NbTaB2 in P4/mmm, on the lattice of NbTaC2 | DFT-LDA | density of electronic states g(E) within roughly 0.2 eV on either side of the Fermi level: 0.194 states/eV per atom | mean Fermi speed: 5.866 10⁵ m/s
hexagonal NbP in P6̄m2, hexagonal, biaxially strained by +1.5% in the (0001) plane | DFT (PBE) | density of electronic states g(E) within roughly 0.2 eV on either side of the Fermi level: 0.295 states/eV per atom | mean Fermi speed: 3.208 10⁵ m/s | energy relative to the unstrained structure: 6.018 meV/atom | average in-plane stress (tensile positive): 3.737 GPa
monoclinic AuGaS₂ in C2/m, monoclinic, cell parameters taken from AuInS₂ | DFT (PBE) | density of electronic states g(E) within roughly 0.2 eV on either side of the Fermi level: 0.379 states/eV per atom | mean Fermi speed: 4.984 10⁵ m/s
Ta3MoO6 in R3, +1% uniaxial strain along [0001], other dimensions held | DFT (PBE) | density of electronic states g(E) within roughly 0.2 eV on either side of the Fermi level: 0.539 states/eV per atom
tetragonal LiPd₂Sn₂ in P4/nmm, tetragonal | WC (remark: doubtful) | density of electronic states g(E) within roughly 0.2 eV on either side of the Fermi level: 0.389 states/eV per atom
fcc Ca in Fm-3m | SCAN | density of electronic states g(E) within roughly 0.2 eV on either side of the Fermi level: 1.198 states/eV per atom | mean Fermi speed: 4.359 10⁵ m/s | ħω_p (directional average): 4.465 eV | direction-averaged ρλ: 12.94 10⁻¹⁶ Ω m²
hexagonal Hf₂W₂CN₃ in P6̄m2, hexagonal | DFT (PBE) | density of electronic states g(E) within roughly 0.2 eV on either side of the Fermi level: 0.448 states/eV per atom
Ba2HfReO6 in P4/mmm | rSCAN | density of electronic states g(E) within roughly 0.2 eV on either side of the Fermi level: 0.262 states/eV per atom
CuSnO₂, two-dimensional structure, in-plane uniaxial ε = +1.6%, ⊥ shortest lattice translation, other dimensions kept constant | optB86b-vdW (remark: doubtful) | density of electronic states g(E) within roughly 0.2 eV on either side of the Fermi level: 0.288 states/eV per atom
monoclinic AuIn₄ in C2/m, monoclinic, biaxially strained by +1% in the (100) plane | DFT (PBEsol) | density of electronic states g(E) within roughly 0.2 eV on either side of the Fermi level: 0.400 states/eV per atom | energy relative to the unstrained structure: 1.063 meV/atom | average in-plane stress (tensile positive): 0.832 GPa
monoclinic In₄GaNSb₄ in Cm, monoclinic | DFT (PBEsol) | density of electronic states g(E) within roughly 0.2 eV on either side of the Fermi level: 0.111 states/eV per atom
SnC in P-6m2 | r2SCAN meta-GGA | density of electronic states g(E) within roughly 0.2 eV on either side of the Fermi level: 0.435 states/eV per atom | mean Fermi speed: 8.306 10⁵ m/s | energy difference ΔE with respect to the P63mc phase: 943.0 meV/atom
orthorhombic Fe₂RhCo in Cmmm, orthorhombic, (100) plane strained biaxially by +1.5%, remaining dimensions unchanged | PW91 | density of electronic states g(E) within roughly 0.2 eV on either side of the Fermi level: 0.911 states/eV per atom | spin polarization near the Fermi level: -66.98 % | largest on-site spin moment: 2.969 Bohr magnetons
tetragonal WCrN in P4/nmm, tetragonal, cell parameters taken from NbCrN | WC | density of electronic states g(E) within roughly 0.2 eV on either side of the Fermi level: 0.541 states/eV per atom
tetragonal Sr₂TiTaO₆ in P4/mmm, tetragonal, biaxially strained by +0.75% in the (001) plane | DFT (PBEsol) | density of electronic states g(E) within roughly 0.2 eV on either side of the Fermi level: 0.205 states/eV per atom | energy relative to the unstrained structure: 1.644 meV/atom | average in-plane stress (tensile positive): 3.097 GPa
rhombohedral Hf₄ZrCN₄ in R3m, rhombohedral | DFT (PBEsol) | density of electronic states g(E) within roughly 0.2 eV on either side of the Fermi level: 0.290 states/eV per atom